DFT-r2SCAN predicts that C1 Nb1 V2 (Cmcm, no. 63) has a resistivity at 300 K of a square wire 8 nm wide in r2SCAN, with any correction for spin-orbit coupling of 31.3 μΩ cm, a Drude lifetime of the electrons at 300 K in r2SCAN, with any correction for spin-orbit coupling of 18.7 fs, a phonon-limited resistivity at 77 K by Ziman's formula in r2SCAN, with any correction for spin-orbit coupling of 1.14 μΩ cm, a plasma energy in r2SCAN, with any correction for spin-orbit coupling of 4.03 eV, a rise of the phonon-limited resistivity with temperature at 300 K in r2SCAN, with any correction for spin-orbit coupling of 0.429 % per K and a ratio of the highest to the lowest resistivity by direction of 1.12.